DFT results

gaseous Hf(NiPr2)4 by PBE0-D3(BJ) -> shortest center-to-ligand Hf-N distance 2.059 Å, d_max(Hf-N), center to ligand 2.071 Å, IAO atomic charge at the Hf centre 1.34 e, QTAIM atomic charge q(Hf) at the central atom 2.46 e
reaction Ir(EtCp)(cod)* → Ir(cod)* + (EtCp)* on Ir(111), cod: 1,5-cyclooctadiene by harmonic transition-state theory on RPBE//rev-vdW-DF2 (remark: the saddle is mainly another motion than the bond's breaking; the reactant is unbound in this method, so this means little) -> log10(k_f/s⁻¹) at 200 °C -0.3, log10(k_f/s⁻¹) at 300 °C 2.1, log10(k_f/s⁻¹) at 400 °C 3.8
gas-phase dissociative electron attachment e⁻ + SiMe(OEt) → SiMe + OEt⁻ by r2SCAN-D4//ωB97X-D3(BJ) (remark: not checked against measurements) -> reaction threshold energy from thermochemistry at 0 K 2.94 eV
gas-phase negative ion formation via e⁻ + RuOCl → RuCl⁻ + O by r2SCAN-D4//ωB97X-D3(BJ) (remark: not checked against measurements; a ground state's spin is unsure) -> reaction threshold energy from thermochemistry at 0 K 3.69 eV
gas-phase reaction PbI3⁻ → PbI2 + I⁻ by ωB97M-V//ωB97X-D3(BJ) (remark: not checked against measurements) -> E_diss at 0 K 1.90 eV
CH3CH2C on the mixed nitrogen/titanium-terminated TiN (100) surface by rev-vdW-DF2 -> Bader charge on the adsorbate (net) -0.26 e, work function change upon adsorption at one adsorbate per 1.07 nm² -0.01 eV, highest harmonic vibrational frequency of the adsorbate 3008 cm^-1
planar-constrained hexagonal h-AlN with 8.33% of the cations replaced by In, lattice-matched in plane to wurtzite (0001), biaxially strained by 0%, one SQS supercell (Al44In4N48) by r2SCAN meta-GGA (remark: not checked against measurements) -> unit-cell dimension a 3.142 Å, c-axis lattice constant 4.544 Å
gaseous InMeI⁻, singlet, anion of: iodo(methyl)indium by ωB97X-D3(BJ) -> ZPVE 0.932 eV, lowest harmonic vibrational wavenumber 97 cm^-1, largest harmonic wavenumber 3096 cm^-1
wurtzite AlN with Be on 4.17% of the cation sites and O on 4.17% of the anion sites, zero external stress, single Al46Be2N46O2 SQS cell, concerted ferroelectric switching via layered hexagonal geometry by r2SCAN+rVV10 (remark: not checked against measurements) -> activation barrier for ferroelectric switching 227.1 meV per formula unit, energy of the switched state relative to the initial state, with the dopant sites unchanged 0.8 meV per formula unit, P_sp (half the switching charge along c) 134.4 μC/cm²
scandium trialuminide (space group Pm-3m), isolated 1.18 nm thick (111) slab, 5 atomic planes, ordered array of 3.5 H adatoms per nm² on the upper surface, at 300 K, current flow in the [1-21] direction by r2SCAN meta-GGA (remark: not checked against measurements) -> ballistic Landauer conductance per width 4.76 G₀/nm, ballistic electrical conductance divided by cross-section area 0.313 ×10¹⁵ S/m², bulk-normalized ballistic conductance per area 0.556, electrical conductivity normalized to the bulk value for the same constant relaxation time 0.289, ballistic conductance ratio G/G_clean (same crystallographic direction) 0.922
gas-phase reaction [TaCl5]2 → 2 TaCl5 by a collision-limit estimate on CCSD(T)//PBE0-D3(BJ) (remark: not checked against measurements) -> upper-bound log10 k(p→∞) at 200 °C, with k in s⁻¹ 11.5, upper-bound log10 k(p→∞) at 300 °C, with k in s⁻¹ 12.8
the gas-phase reaction Y(dmap)3 + H2O → Y(OH)(dmap)2 + Hdmap, dmap: 1-dimethylamino-2-propoxo by ωB97M-V//PBE0-D3(BJ) (remark: not checked against measurements; the saddle lies below the separated products; the reactants first form a complex; the barrier from the reactants' complex may be much higher) -> apparent enthalpy barrier of the single step at 298 K, relative to infinitely separated reactants -58.9 kJ/mol, Δ‡G (one step, 298 K, 1 bar, from separated reactants) -9 kJ/mol, Δ‡G (one step, 500 K, 1 bar, from separated reactants) 25 kJ/mol, Δ‡G (one step, 700 K, 1 bar, from separated reactants) 57 kJ/mol